Compound & Symmetry & Method & Remark & Result \\
\hline
Cl4 Cr1 In2 & I4/mmm, tetragonal & r2SCAN+U+rVV10 & - & net magnetization 0.57 μB/atom \\
Al1 As1 Zr2 & Amm2, orthorhombic & DFT-r2SCAN & - & elastic stiffness C11 204 GPa; elastic stiffness C12 114 GPa; elastic stiffness C13 64.4 GPa; elastic stiffness C22 192 GPa; elastic stiffness C23 58.7 GPa; elastic stiffness C33 280 GPa \\
Al1 Pt3 Zn2 & Cmmm, orthorhombic & DFT-r2SCAN & - & R(450 nm) 44 %; R(550 nm) 51 %; R(633 nm) 59 %; R(650 nm) 60 % \\
Ba1 Sc1 Zn2 & P4/mmm, tetragonal & DFT-r2SCAN & - & R(450 nm) 49 %; R(550 nm) 56 %; R(633 nm) 53 %; R(650 nm) 54 % \\
Au2 Mn1 Pt1 & I4/mmm, tetragonal & DFT-r2SCAN & - & net magnetization 0.00 μB/atom \\
Al1 N2 Sc4 Sn1 & P-6m2, hexagonal & DFT-r2SCAN & metallic, and in good metals electrons carry most of the heat & B/G ratio 1.40; longitudinal speed of sound 7.13 km s⁻¹; shear wave velocity 4.32 km s⁻¹; average acoustic velocity 4.77 km s⁻¹; T$_{Debye}$ 557 K; minimum lattice thermal conductivity κ$_{min}$ 1.4 W/(m K) \\
Ce1 O2 Sc1 Se1 & P4mm, tetragonal & DFT-r2SCAN & - & d$_{NN}$(Sc–O) 2.09 angstrom; d$_{NN}$(Ce–O) 2.41 angstrom; d$_{NN}$(Sc–Se) 2.62 angstrom \\
ordered Mg$_{0.25}$Cd$_{0.75}$Te & I-42m, tetragonal & r2SCAN+rVV10 & - & B/G ratio 3.10; longitudinal speed of sound 3.35 km s⁻¹; shear wave velocity 1.59 km s⁻¹; average acoustic velocity 1.79 km s⁻¹; T$_{Debye}$ 164 K; minimum lattice thermal conductivity κ$_{min}$ 0.34 W/(m K) \\